With DFT-r2SCAN, we obtain for Pd4Pt2B (space group Fddd) a G-modulus of 37.2 GPa, a Young modulus of 105 GPa, a Poisson ratio (ν) of 0.41, a density ρ of 13.9 g/cm3, a B of 195 GPa and an A^U of 0.62.
With DFT-r2SCAN, we obtain for Zr4SiC2 (space group Cmcm) a Zr 4d orbital occupancy per atom of 2.9, an occupied Zr 4d band centre relative to EF of -2.39 eV, a Si 3p orbital occupancy per atom of 3.1, an occupied Si 3p band centre relative to EF of -2.65 eV, a C 2p orbital occupancy per atom of 3.3 and an occupied C 2p band centre relative to EF of -2.90 eV.
With DFT-HSE06, we obtain for CaPdPt2Si2 (space group P-3m1) a calculated band gap of 0.00 eV.
Calculations on CaZr3Rh4 (space group R-3m) with DFT-r2SCAN yield a Zr–Rh nearest-neighbor distance of 2.65 Å and a Ca–Rh nearest-neighbor distance of 2.96 Å.
Calculations on ZrTe3 (space group Cmcm) with r²SCAN+rVV10 yield a reflectivity (450 nm) of 36 %, a reflectivity (550 nm) of 38 %, a reflectivity (633 nm) of 39 % and a reflectivity (650 nm) of 40 %.
Calculations on BaCd2Sb2 (space group P-3m1) with r²SCAN+rVV10 yield an electron effective mass mn* (density of states) of 0.43 m_e, an effective density of states in the conduction band at 300 K of 7.2e+18 per cm³, an energy separation to the next conduction band of 0.76 eV, a hole effective mass of 0.29 m_e, a hole density-of-states effective mass of 0.58 m_e and a VB effective density of states at 300 K of 1.1e+19 per cm³.
With DFT-r2SCAN, we obtain for the 119Sn Mössbauer resonance in YCuSnSe3 (space group P21/m) a Sn Mössbauer isomer shift with respect to CaSnO3 or SnO2 of 3.67 mm/s, a quadrupole splitting ΔEQ of Sn of 0.51 mm/s, an electric field gradient Vzz at Sn of -5.99 ×10²¹ V/m² and an electric field gradient asymmetry η at the tin nucleus of 0.39.
With DFT-r2SCAN, we obtain for Na3BeO3 (space group P21/c) a distance to the convex hull of 57 meV atom⁻¹, a cohesive energy of the solid of 3.99 eV atom⁻¹ and a density ρ of 2.62 g/cm3.
Calculations on Y6SbAs2S3 (space group C2/m) with DFT-r2SCAN yield a formation energy of -1.96 eV atom⁻¹.
Calculations on CuAuSeS3 (space group P21/m) with DFT-HSE06 yield a calculated Eg (direct) of 1.65 eV, a calculated band gap including spin-orbit coupling of 1.03 eV and a calculated smallest same-k valence-to-conduction gap with SOC of 1.70 eV.
With r²SCAN+U, we obtain for Ca2GaMoO6 (space group P21/c) a me*[010] of 1.3 m_e, an effective electron mass at 4° to the a* axis of 6.1 m_e and a me* (4° from [001]) of 12 m_e.
With r²SCAN+rVV10, we obtain for CsLiS (space group P4/nmm) a G-modulus of 17.0 GPa, a Young modulus of 41.9 GPa, a Poisson ratio (ν) of 0.23, a density ρ of 3.75 g/cm3, a B of 26.0 GPa and an A^U of 0.70.